First-principles data

crystal	theory	remark	result
a-As–Te–Se (40 at.% As, 12 at.% Te and 48 at.% Se)	a learned potential	-	density (d) 4.475 g/cm^3; number density of atoms 32.40 atoms/nm³; average coordination number 2.413
a-ZnSnHfOx (Zn:Sn:Hf = 68:20:12)	r2SCAN+rVV10	a learned potential made the glass	mass per unit volume 6.533 g/cm^3; Young's modulus (Y) 110 GPa; average cation CN 4.85; average bond length 2.027 Å; ΔEf -1.95 eV atom⁻¹
a-Ge–Sb–Te–Se (16 at.% Ge, 5 at.% Sb, 29 at.% Te and 50 at.% Se)	r2SCAN+rVV10	a learned potential made the glass	mass per unit volume 4.835 g/cm^3; Young's modulus (Y) 16.7 GPa; average coordination number 2.42; average bond length 2.524 Å; ΔEf -0.0790 eV atom⁻¹
amorphous Ge37Si5Se58	r²SCAN	a learned potential made the glass	ε(0) 15.2